Calculated properties

formula	symmetry	case	functional	remark	result
CO adsorbed on β-Si3N4(0001) bearing 6.0 Si–H bonds and 6.0 NH groups per nm²	-	molecularly adsorbed at 0.67 per nm²	r²SCAN+rVV10	-	shortest adsorbate-surface C(ads)···H(surf) contact (non-bonded) 2.74 angstrom; largest change in C-O bond length on adsorption 0.001 angstrom
pristine W(110)	-	I atom (in I3Ti; bonded to Ti, and to W of the surface) of reacted TiI4 (split into I3Ti (on W) and I (on W)), surface coverage 0.88 nm⁻²	PBEsol ΔSCF on r²SCAN+rVV10 geometries	not checked against measurements; other products may be lower	core-level I 3d5/2 binding-energy shift (relative to I bonded to Ti in gaseous titanium tetraiodide, after adding the adsorbate-free surface's work function) -1.44 eV
WCl5/α-cristobalite SiO2(101) with 4.9 F nm⁻²	-	molecularly adsorbed at 0.61 per nm²	HSE06-D3//r²SCAN+rVV10	not checked against measurements	adsorption energy (negative if bound) -0.56 eV
monoclinic HfO2	P21/c, no. 14	Si_Hf–Si_Hf center, spin-polarized, total moment 0 μB at charge state 0 and 1 μB at charge state -1	HSE06	one charge is never the lowest (negative U); such energies were too low in their lab check	E_abs for electron photoemission to the conduction band from q = -1 (vertical) 3.31 eV
hexagonal TaSi2	P6222, no. 180	Cr diffusion by exchange with a vacancy, on the Ta sublattice, in a pair with one Ta vacancy	r2SCAN	-	QTAIM charge of Cr in the ground-state configuration 0.52 e; m_Cr, lowest-energy state 0 μB; defect relaxation volume in the ground state -12.2 Å³; nearest chromium-silicon separation in the lowest-energy state 2.50 angstrom; nearest chromium-tantalum separation in the lowest-energy state 3.21 angstrom
Zn4SeS3	P-43m	B on Se's site, an ordered alloy	HSE06	a charge may not be stable; an unsure finite-size correction; the host's gap may be too narrow	transition level (5+/3+) above E_v 0.11 eV; transition level (5+/3+) below E_c 2.93 eV
zincblende GaP	F-43m, no. 216	Mg_Ga–Va_Ga center, lowest-energy configuration for each charge state	HSE06	not checked against measurements	ΔE_f (q = -2, E_F = E_VBM) at a hydrostatic volume change ΔV/V_0 = -1.5% -126 meV; ΔE_f (q = -2, E_F = E_VBM) at a hydrostatic volume change ΔV/V_0 = +1.5% 104 meV; ΔE_f at -2% biaxial strain in the (001) plane, lowest-energy defect orientation, q = -2, E_F = E_VBM -673 meV; ΔE_f at +2% biaxial strain in the (001) plane, lowest-energy defect orientation, q = -2, E_F = E_VBM -284 meV; change in defect formation energy at -1% strain under uniaxial stress along [110] for charge state -2, most favorable orientation, Fermi level at the VBM -356 meV; change in defect formation energy at +1% strain under uniaxial stress along [110] for charge state -2, most favorable orientation, Fermi level at the VBM -87 meV
bare Ag(111) surface	-	etch step CHF3(g) → CHF2 (on 1 Ag) + F (on 3 Ag) (CHF3 breaking its C-F bond), simulation cell with a 1.15 nm² cross-section parallel to the surface	rev-vdW-DF2//r²SCAN+rVV10	not checked against measurements	ΔE_ads before reaction (negative if bound) -0.13 eV; ΔE_rxn (separated reactants → product) 0.99 eV
indium gallium oxide (amorphous, 1 In per 1 Ga)	-	In atom (bonded to 5 O; to 6 O without the defect; 1.89 Å from the defect) at an O vacancy (charge 0; the missing O was bonded to 2 In and 2 Ga; nearest metals Ga at 1.3 Å, In at 1.9 Å, In at 2.2 Å, Ga at 2.6 Å and Ga at 3.6 Å)	HSE06 on r²SCAN geometries	such values missed their lab check, which had only other elements; a learned potential made the glass	¹¹⁵In C_Q 237 MHz
cubic InP	F-43m, no. 216	C on P's site at the In core of the 90° Shockley partial, Burgers vector 1/6⟨112⟩, line along ⟨110⟩, glide plane (111), core structure: glide set, with the double-period reconstruction, one defect per 16.7 Å of line	HSE06 on r²SCAN geometries	not checked against measurements	equilibrium charge state q at the dislocation core for E_F = E_VBM + 64% of E_g 1 e; ground-state charge of the defect in bulk material away from the dislocation, Fermi level 64% of the gap above the valence band edge -1 e
Zr substituting for Hf at the 180° domain wall on (110) in ferroelectric orthorhombic (Pca2_1) HfO2	-	tetragonal order reversed, polar layers in registry, q = 0 e, defect site (0, 0, 0) referred to the non-polar parent cell, 1 defect / 73 Å² of wall, O-through-cation-plane wall motion	PBEsol on r²SCAN+rVV10 geometries	not checked against measurements; depends on the cell's width	energy barrier for the domain wall to step through the defect in the easier direction 0.257 eV; activation energy for the domain wall to step through the defect (harder direction) 0.260 eV; overall migration barrier of the domain wall past the defect in the easier direction 0.279 eV; highest overall energy barrier for domain-wall motion past the defect in the harder direction 0.279 eV; domain-wall motion barrier without the defect, for the same wall area 0.276 eV
indium zinc oxide (amorphous, 1 In per 1 Zn)	-	O atom (of a hydroxyl; neighbours Zn at 2.07 Å (which has 4 O), Zn at 2.07 Å (4 O), Zn at 2.07 Å (4 O); H at 0.987 Å; 0.99 Å from the defect) at interstitial H (charge +1; as a hydroxyl; nearest metals Zn at 2.3 Å, Zn at 2.3 Å, Zn at 2.6 Å, Zn at 2.9 Å and In at 3.0 Å)	LAK with a full core hole on r²SCAN geometries	such values missed their lab check; a learned potential made the glass	chemical shift of the O K absorption edge onset vs. the same atom with the defect absent 1.85 eV; O K-edge NEXAFS centroid shift referenced to the same atom without the defect 0.96 eV
a single Co adatom on Ti(0001) under 3% of biaxial compression	-	-	PBEsol	the same calculation in r2SCAN+rVV10 missed its lab check on metal adatoms; probably depends on the cell's size; the program warned about an electronic state; functionals disagree on its spin; the clean slab's structure differs between functionals	adsorption energy relative to the free atom (negative = bound) -5.868 eV
Ge(001) with an overlayer of GeO2	-	Ge atom (bonded to 3 Ge at 2.48 to 2.54 Å; 4.7 Å from the defect's centre; 2.1 Å into the Ge from the interface) at interstitial H (charge -1; 5.0 Å into the Ge from the interface) in a stack	HSE06 ΔSCF	atoms' shifts narrowly missed their lab check; one small model of the interface	Ge 2p XPS chemical shift from the mean binding energy inside the defect-free germanium -0.83 eV
carbon-doped cubic BN (space group F-43m), 1.56% N-site substitution, 1.3×10²¹ cm⁻³	-	periodically repeated neutral impurity with 3m point symmetry, at the pure host's r2SCAN lattice constants, SOC not included	LAK on r²SCAN geometries	not checked against measurements; another form is close in energy, and other methods may prefer it	net magnetic moment per dopant 1 μB; C magnetic moment 0.24 μB; moment carried by the atoms neighbouring carbon 0.10 μB
amorphous In-Ga oxide (In:Ga = 1:5)	-	O atom (of a hydroxyl; neighbours Ga at 1.87 Å (which has 4 O), Ga at 1.99 Å (5 O); H at 0.969 Å; 0.97 Å from the defect) at interstitial H (charge +1; as a hydroxyl; nearest metals Ga at 2.4 Å, Ga at 2.5 Å, Ga at 2.6 Å, Ga at 3.0 Å and Ga at 3.4 Å), 1 eV broadening, energy scale calibrated to ZnO's measured peak	r²SCAN with a full core hole	not checked against measurements; a learned potential made the glass	O K-edge absorption intensity at the top of peak 1 of 2 (as a cross section) 1.78 Mb; σ_abs at O K-edge peak 2 of 2 0.76 Mb
amorphous oxide with a metal composition of In:Ga:Zn = 1:3:2	-	O atom (bonded to 1 In, 1 Ga and 2 Zn; 3.91 Å from the defect) at interstitial H (charge -1; as H on metal; nearest metals Zn at 1.8 Å, In at 2.0 Å, Zn at 2.6 Å, Ga at 2.8 Å and Ga at 2.9 Å)	r2SCAN	not checked against measurements; a learned potential made the glass; usually not the lowest form at this charge; without the cell's charged background, about 0.2 eV higher per unit of positive charge; with the core hole its sign may differ	initial-state O 1s binding energy relative to the average for oxygen in the defect-free film -0.21 eV; O 1s BE shift (initial state only, same atom, defective minus pristine) -0.27 eV
indium zinc oxide (amorphous, 2 In per 1 Zn)	-	O atom (bonded to 3 In; 3.57 Å from the defect) at an O vacancy holding two H (charge +2; as one H on metal and a hydroxyl; the missing O was bonded to 4 In; nearest metals In at 1.9 Å, In at 2.0 Å, In at 2.4 Å, In at 2.6 Å and In at 3.3 Å)	r2SCAN	not checked against measurements; a learned potential made the glass; includes a lasting rearrangement of the glass; without the cell's charged background, about 0.2 eV higher per unit of positive charge; with the core hole its sign may differ	initial-state O 1s binding energy relative to the average for oxygen in the defect-free film 0.41 eV; O 1s BE shift (initial state only, same atom, defective minus pristine) -0.02 eV
pristine Ru(0001)	-	surface Ru atom (bonded to 9 Ru, and to 2 C of the adsorbate; 0.1 Å above the adsorbate-free surface's top heavy atom; one of 2 alike) beside intact adsorbed CpH, surface coverage 0.99 nm⁻²	RPBE ΔSCF on r²SCAN+rVV10 geometries	its lab check passed, but had no case like this	binding energy of the Ru 3d5/2 photoemission line (zero at the Fermi level, calibrated using one measured line) 279.74 eV; E_B(Ru 3d5/2) − E_B(substrate Ru 3d5/2) -0.26 eV
amorphous oxide with a metal composition of In:Ga:Zn = 1:4:1	-	Ga atom (bonded to 4 O; 3.82 Å from the defect) at interstitial H (charge -1; as a hydroxyl; nearest metals Ga at 2.3 Å, Zn at 2.6 Å, Ga at 2.6 Å, In at 2.8 Å and Zn at 2.9 Å)	r2SCAN	such values missed their lab check; a learned potential made the glass; metals trap two of the electrons, and in HSE06 such forms are almost never as stable as charge +1; includes a lasting rearrangement of the glass	⁷¹Ga QCC (C_Q) -17.2 MHz; η_Q 0.52
H3PO4-mediated Si–O bond hydrolysis in Si(GeH3)3–OH (SiGe cluster model) in water	-	with 3 extra explicit water molecules and 1 M etchant, via an associative route	B3LYP-D4/C-PCM	this method missed its lab check	Gibbs energy change at 25 °C on going from the structure at the foot of the ωB97M-V barrier to the one at its top 76.9 kJ mol⁻¹
Ni2Al3	P-3m1	P migration by the interstitial mechanism, at rest P takes a site of Al and pushes that atom out	r2SCAN	not checked against measurements	classical energy barrier to three-dimensional migration (no ZPE) 2.85 eV; E_m (3D diffusion, with ZPE) 2.83 eV
amorphous oxide with a metal composition of In:Ga:Zn = 2:3:1	-	O atom (bonded to 1 In, 2 Ga and 1 Zn; 3.39 Å from the defect) at an O vacancy holding one H (charge +1; as H on metal; the missing O was bonded to 1 In, 1 Ga and 1 Zn; nearest metals In at 1.7 Å, Zn at 2.1 Å, Ga at 2.4 Å, In at 3.2 Å and In at 3.4 Å)	r2SCAN	such values missed their lab check; a learned potential made the glass; includes a lasting rearrangement of the glass	¹⁷O quadrupole coupling constant (C_Q) 3.22 MHz; η_Q 0.76
amorphous Al2O3 with 7.2 OH groups/nm²	-	N atom (bonded to 2 C and Zr, and to Al of the surface) of intact adsorbed Zr(NMe2)4, surface coverage 0.45 nm⁻²	r²SCAN on r²SCAN+rVV10 geometries	one small patch, and a learned potential made the glass; the surface is metastable, as it has a lower form; at best metastable, as a reacted form is lower	Bader atomic charge q(N) in the electronic ground state -1.41 e; Bader charge of N with the core hole (hole charge included) -1.27 e; Bader electrons gained by the adsorbate upon core-hole creation (overestimates the charge transfer) 0.13
zinc-blende SiGe	F-43m	Cu on Si's site, an ordered alloy, net spin 1 μB at charge -2 and 0 μB at charge -3	r2SCAN	one charge would lose its carrier to a band; such values missed their lab check	Franck–Condon shift d_FC in charge state -2, from the geometry of charge state -3 0.07 eV; Huang-Rhys parameter for charge state -2, from the relaxed geometry of charge state -3 4.9; ħΩ (charge -2, -2/-3 configuration coordinate) 15 meV; Franck–Condon shift d_FC in charge state -3, from the geometry of charge state -2 0.08 eV; Huang-Rhys parameter for charge state -3, from the relaxed geometry of charge state -2 5.5; ħΩ (charge -3, -2/-3 configuration coordinate) 15 meV
rutile (TiO2)	-	point defect Y_Ti, spin-polarized, total moment 1 μB at charge state 0 and 0 μB at charge state -1	DD-r²SCAN	depends on the cell's size; the host also self-traps holes; such values missed their lab check	vertical optical ionization energy, hole to the valence band, initial charge state 0 1.73 eV
bare Mo(110) surface	-	band of the wag of NH2 bonded to Mo and N (one mode per cell) at the reacting site after the step N2H4 → NHNH2* + H* (N2H4 dissociates at a bond to H), cell covering 1.1 square nanometres	r²SCAN+rVV10	such values missed their lab check in r2SCAN+rVV10; the product may have lower forms	harmonic wavenumber 1078 cm-1; harmonic vibrational frequency upon H-to-D isotopic substitution 791 cm-1
amorphous Ga2O3	-	O atom (neighbours Ga at 1.86 Å (which has 4 O), Ga at 1.93 Å (5 O), Ga at 2.02 Å (5 O); 2.68 Å from the defect) at an O vacancy with one H 2.9 Å away (charge 0; as H on metal; the missing O was bonded to 3 Ga; the metals nearest to the vacant site are Ga at 1.4 Å, Ga at 1.8 Å, Ga at 2.6 Å, Ga at 3.4 Å and Ga at 3.5 Å)	r2SCAN	not checked against measurements; a learned potential made the glass; this form is never the stable one in HSE06	A_iso(¹⁷O) -89.0 MHz; ¹⁷O HFC tensor principal value of least magnitude -65.0 MHz; principal value of A(¹⁷O) with the second-largest magnitude -66.0 MHz; principal value of A(¹⁷O) with the largest magnitude -136 MHz
reactant complex of the gas-phase abstraction Ir(Me-amd)(CO)2 + Cl → Ir(CH3NC(CH3)NCH2)(CO)2 + HCl	-	doublet; Me-amd: N,N'-dimethylacetamidinate	PBE0-D3(BJ)//ωB97X-D3(BJ)	not checked against measurements	enthalpy at 298 K with respect to the infinitely separated reactants -182.3 kJ mol⁻¹
c-In2O3	-	H_i–O_i center, spin-polarized, total moment 1 μB at charge state 0 and 0 μB at charge state -1	r²SCAN + one-dimensional multiphonon theory with HSE06 coupling	one charge is never the lowest (negative U); depends on where the coupling is taken; such values missed their lab check badly, and real capture can be far faster	direct MPE electron capture cross section at room temperature (initial charge 0) 4.5e-17 cm²
the reaction CH3* + O* → CH2* + OH* on Rh(100)	-	-	harmonic transition-state theory on RPBE//rev-vdW-DF2	-	log10 of the forward reaction rate per site in s⁻¹ at unit coverages and 200 °C 2.9; log10 of the forward reaction rate per site in s⁻¹ at unit coverages and 300 °C 4.5; log10 of the forward reaction rate per site in s⁻¹ at unit coverages and 400 °C 5.6; log10 of the reverse reaction rate per site in s⁻¹ at unit coverages and 300 °C 2.8
inward migration of fluorine at the Ni/Si-terminated (111) surface of NiSi	-	axis order b < a < c, weakest-bound atom of the adsorbed F layer, 10.4 nm⁻² or 8 per cell, with the others on the surface, most stable surface site to most stable site (depth ≤ 2.15 Å)	RPBE on rescaled rev-vdW-DF2 geometries	not checked against measurements; metastable, as a structure with a displaced host atom lies lower; the saddle leads to a state with another adatom moved	effective barrier for the overall process, ZPE not included 3.38 eV